First-principles data

[r2SCAN+rVV10] anatase TiO2(001) hydroxylated to 4.7 terminal OH groups/nm², Br atom (in Br2Ti; bonded to Ti; accepting an H bond from O; one of 2 alike) of the adsorbed product of the step O-H* + O-TiBr3* → (O)2TiBr2* + HBr (earlier: TiBr4 binds at O-H and loses Br as HBr), at a coverage of 0.78/nm² (remark: the real surface's full reconstruction is left out; the product may have lower forms): Br–Ti bond length = 2.37 Å, H···A distance as acceptor A in O–H···A = 2.57 Å, vertical offset Δz from the highest non-H atom of the pre-adsorption surface = 2.5 Å